First-principles data

Calculations on Mg₂AgAu in Fm-3m with PW91 yield a N(E) within ~0.4 eV of EF of 0.283 states/eV per atom and a ΔH_mix relative to MgAg (Pm-3m) and MgAu (Pm-3m) of -17.83 meV atom⁻¹.
Calculations on a N-for-C substitution in WMoCSi in Pmm2 (under +0.5% of biaxial strain in the (100) plane (on the ordered crystal's own axes), 25% N) with PBE yield a N(E) within ~0.4 eV of EF of 0.442 states/eV per atom.
Calculations on a Ga-for-Mn substitution in Ba₂Mn₂Bi₂O in P6₃/mmc (25% Ga) with rev-vdW-DF2 (remark: not the ground state) yield a N(E) within ~0.4 eV of EF of 0.443 states/eV per atom, a spin polarisation of the electronic states near the Fermi level of -33.48 %, a total spin magnetic moment of the cell of 14.32 Bohr magnetons and a largest local spin magnetic moment μ_spin of 4.039 Bohr magnetons.
With r2SCAN, we obtain for a neutral Ga-on-As antisite in GaBPAs in R3m (28-atom cell) a N(E) within ~0.4 eV of EF of 0.136 states/eV per atom.
With PBEsol, we obtain for TaMo₃N₄ in P-6m2 a N(E) within ~0.4 eV of EF of 0.347 states/eV per atom.
With PBE, we obtain for a Cd-for-Bi substitution in Laves phase CsBi₂ (1 in 16) (remark: doubtful) a N(E) within ~0.4 eV of EF of 0.394 states/eV per atom.
Calculations on Zr substituting for Cr in CrH2 in Fm-3m (1 in 8) with revTPSS (remark: not the ground state) yield a N(E) within ~0.4 eV of EF of 0.507 states/eV per atom, a spin polarisation of the electronic states near the Fermi level of 17.91 %, a total spin magnetic moment of the cell of 15.41 Bohr magnetons and a largest local spin magnetic moment μ_spin of 2.827 Bohr magnetons.
With PBEsol, we obtain for a P-for-Se substitution (next to 3 Ti) in a sheet of TaTi₂Se₆ (5.56% P) a N(E) within ~0.4 eV of EF of 0.383 states/eV per atom.
With PBE, we obtain for hcp osmium (under +1.5% of biaxial strain in the (0001) plane) a N(E) within ~0.4 eV of EF of 0.587 states/eV per atom.
Calculations on Co2NiCu in C2/m with LAK yield a N(E) within ~0.4 eV of EF of 0.786 states/eV per atom, a spin polarisation of the electronic states near the Fermi level of -67.16 % and a largest local spin magnetic moment μ_spin of 1.948 Bohr magnetons.
With PBEsol, we obtain for V6GeSi in Pm-3 (remark: doubtful) a N(E) within ~0.4 eV of EF of 1.119 states/eV per atom.
Calculations on a neutral Co-on-Nb antisite in gamma′-NbCo₃ (32-atom cell) with PBE (remark: doubtful) yield a N(E) within ~0.4 eV of EF of 0.973 states/eV per atom and a spin polarisation of the electronic states near the Fermi level of -37.31 %.
Calculations on a neutral In vacancy in Zr₂InC MAX phase (32-atom cell) with r2SCAN yield a N(E) within ~0.4 eV of EF of 0.378 states/eV per atom.
With LDA, we obtain for a neutral Co-on-Hf antisite in cubic Laves phase HfCo₂ (24-atom cell) a N(E) within ~0.4 eV of EF of 1.499 states/eV per atom, a spin polarisation of the electronic states near the Fermi level of -3.61 %, a total spin magnetic moment of the cell of 0.779 Bohr magnetons and a largest local spin magnetic moment μ_spin of 0.377 Bohr magnetons.
With SCAN, we obtain for rock-salt TiC in Fm-3m a N(E) within ~0.4 eV of EF of 0.137 states/eV per atom.
With PBEsol, we obtain for a Sc-for-Hf substitution (site 2 of 3) in Hf₂TiC₃ in P2/m (12.5% Sc) a N(E) within ~0.4 eV of EF of 0.175 states/eV per atom.